Simulation summary

PBEsol gives Nb₄AlSnC₂ (P6̄m2) an elastic constant C33 of 278.4 GPa, an elastic constant C44 of 124.1 GPa, a Poisson's ratio (Hill average) of 0.252, a longitudinal speed of sound in a polycrystal of 6.452 km/s, a transverse speed of sound in a polycrystal of 3.717 km/s and an elastic Debye temperature of 499.0 K. PBEsol gives PdCu₂Ag (P4/mmm) an elastic constant C33 of 170.4 GPa, an elastic constant C44 of 84.97 GPa, a Poisson's ratio (Hill average) of 0.362, a longitudinal speed of sound in a polycrystal of 4.619 km/s, a transverse speed of sound in a polycrystal of 2.149 km/s and an elastic Debye temperature of 302.6 K. PBEsol gives RbSrCO3F (P-6m2) an elastic constant C33 of 100.0 GPa, an elastic constant C44 of 16.78 GPa, a Poisson's ratio (Hill average) of 0.287, a longitudinal speed of sound in a polycrystal of 4.710 km/s, a transverse speed of sound in a polycrystal of 2.575 km/s and an elastic Debye temperature of 336.2 K. PBEsol predicts that Ti₅Ru (P4/mmm) has an elastic constant C33 of 166.9 GPa, an elastic constant C44 of 74.31 GPa, a Drude plasma energy (mean over directions) of 4.622 eV, a Drude plasma energy (in the basal plane) of 5.191 eV, a Drude plasma energy (along c) of 3.194 eV and a resistivity times mean free path, ρλ (mean over directions) of 7.694 10⁻¹⁶ Ω m². HSE12 predicts that Li₂InAlTe₄ (I4̄) has an elastic constant C33 of 42.51 GPa, an elastic constant C44 of 19.68 GPa, a highest zone-centre vibration of the computed cell of 329.8 cm⁻¹, a Poisson's ratio (Hill average) of 0.295, a longitudinal speed of sound in a polycrystal of 3.261 km/s and a transverse speed of sound in a polycrystal of 1.760 km/s. PBEsol predicts that Mg₂ZrN₂ (P3̄m1) has an elastic constant C33 of 208.5 GPa, an elastic constant C44 of 19.98 GPa, a Drude plasma energy (mean over directions) of 3.976 eV, a Drude plasma energy (in the basal plane) of 4.628 eV, a Drude plasma energy (along c) of 2.140 eV and a resistivity times mean free path, ρλ (mean over directions) of 19.37 10⁻¹⁶ Ω m². PBEsol predicts that Nb₃Mo₂Pd (P4/mmm) has an elastic constant C33 of 325.2 GPa, an elastic constant C44 of 45.86 GPa, a Drude plasma energy (mean over directions) of 4.402 eV, a Drude plasma energy (in the basal plane) of 4.225 eV, a Drude plasma energy (along c) of 4.735 eV and a resistivity times mean free path, ρλ (mean over directions) of 10.79 10⁻¹⁶ Ω m². PBEsol gives BeCdGeTe4 (I-4) an elastic constant C33 of 55.13 GPa, an elastic constant C44 of 27.47 GPa, a Poisson's ratio (Hill average) of 0.268, a longitudinal speed of sound in a polycrystal of 3.263 km/s, a transverse speed of sound in a polycrystal of 1.837 km/s and an elastic Debye temperature of 197.2 K. HSE12s gives SrSnN (P4/nmm) an elastic constant C33 of 227.2 GPa, an elastic constant C44 of 44.28 GPa, a Poisson's ratio (Hill average) of 0.255, a longitudinal speed of sound in a polycrystal of 4.606 km/s, a transverse speed of sound in a polycrystal of 2.643 km/s and an elastic Debye temperature of 317.6 K. HSE06 predicts that YFe2Ga2C (P4/mmm) has an elastic constant C33 of 243.8 GPa, an elastic constant C44 of 116.9 GPa, a Poisson's ratio (Hill average) of 0.211, a longitudinal speed of sound in a polycrystal of 6.694 km/s, a transverse speed of sound in a polycrystal of 4.053 km/s and an elastic Debye temperature of 562.5 K. PBEsol gives Zn₃CdC₄N₈ (R3̄m) an elastic constant C33 of 363.0 GPa, an elastic constant C44 of 11.41 GPa, a highest zone-centre vibration of the computed cell of 2064 cm⁻¹, an energy of mixing from CdCN2 and ZnCN2 in the R-3m structure of 14.58 meV/atom and a Poisson's ratio (Hill average) of 0.378. PBEsol predicts that Hf₄CuGaC₂ (P6̄m2) has an elastic constant C33 of 228.8 GPa, an elastic constant C44 of 10.45 GPa and a Poisson's ratio (Hill average) of 0.373.